Simulation summary

Crystal & Space group & Functional & Result \\
\hline
La6NbNi & No. 129 & r2SCAN & net magnetization 0.04 μ_B/atom \\
cristobalite-type BAsO4 & - & derived from diffusion Monte Carlo on cohesion (with LDA's fixed nodes) and from the RPA on formation and cohesion (on r2SCAN's orbitals) & cohesive-energy deficit in the random-phase approximation (RPA) 0.33 eV/atom \\
BaIn2ZrSe6 & P21/c & r2SCAN & net magnetization 0.00 μ_B/atom \\
TiMoSi2 & No. 129 & r2SCAN & mean atomic volume 14.3 A^3/atom \\
Heusler Pd2TiSn & Fm-3m & r2SCAN+rVV10 & formation enthalpy -0.63 eV/atom \\
LaCr4N4 & No. 87 & r2SCAN & net magnetization 0.00 μ_B/atom \\
1T-ZrTe2 & P-3m1 & r2SCAN+rVV10 & B0 27 GPa \\
In2CrO3 & No. 14 & r2SCAN+U & formation enthalpy -1.72 eV/atom \\
Ni2GeO4 & Fd-3m & r2SCAN & spin-spiral energy gain over the lowest collinear state 1.1 meV per magnetic atom; spin-spiral rotation angle per unit length 351 ° per nm; spin-spiral period 10 Å; spin-spiral turn angle between the closest neighbors that turn, measured from collinear alignment 72 deg \\
HfMnNiZn2Ge4 & Cmcm & r2SCAN & mean atomic volume 15.5 A^3/atom \\
Sc3Rh3SiS2 & No. 189 & r2SCAN & density 6.55 g/cm3; E_hull (compound itself excluded from the hull) 184 meV atom⁻¹; energy of cohesion 5.66 eV/atom; D(EF) 0.50 per eV per atom \\
V3CS2 & No. 166 & r2SCAN & B0 147 GPa \\